[HSE06 hybrid DFT] zinc mercury telluride ZnHg5Te6 (I222): calculated E_g = 0.0 eV
[HSE06 hybrid DFT] calcium indium antimonide CaIn2Sb (C2/m): calculated E_g = 0.0 eV